formula; symmetry; case; theory; largest lasting moment of a d shell in the paramagnet [μB]; largest instantaneous moment of a d shell [μB]; mass enhancement of the quasiparticles
Ni8Co2Ir; No. 12; ε_[010] = -3%, uniaxial; PBEsol+DMFT; 1.180; 1.724; 2.344